Compound  Space group  Case  Theory  Remark  Result
triuranium octoxide  Cmmm  -  PBEsol  doubtful  density of states N(E) averaged over approximately EF ± 0.4 eV 0.905 states/eV per atom; degree of spin polarisation around EF 70.02 %
CdS₃Zn₂  Imm2  neutral S vacancy (next to 1 Cd and 3 Zn), 30-atom supercell, referenced to the pure elements  PBEsol  -  E_form 3.3 eV
LiSn3BiTe5  R3m  -  LAK  -  mh* (harmonic average over directions) 0.284 m_e
potassium bismuth sulfide  P-3m1  neutral K vacancy, 36-atom supercell, referenced to the pure elements  HSE06  doubtful: it includes the strain energy of another functional's geometry  E_form 3.3 eV
Sr2FeAlO6  P4/mmm  Ge substituting for Al, 1 in 4  HSE06  -  max. atomic spin moment ms 3.227 Bohr magnetons
Al₂Sc₉Zr  P4/mmm  Ga incorporated on the Al sublattice, on 1 of 4 sublattice sites  r²SCAN  -  energy of substitution -0.3 eV
Hf₂NiP  P-1  Se incorporated on the P sublattice, on 1 of 8 sublattice sites  BEEF-vdW  doubtful: it includes the strain energy of another functional's geometry  energy of substitution 1.1 eV
AlC₃Ta₄  P6₃/mmc  O incorporated on the C sublattice (site 2 of 2), with 16.7% oxygen  SOGGA11  doubtful: the cells may differ in a second way, such as a distortion that only some of them made, so their differences needn't come from the stated change  density of states N(E) averaged over approximately EF ± 0.4 eV 0.373 states/eV per atom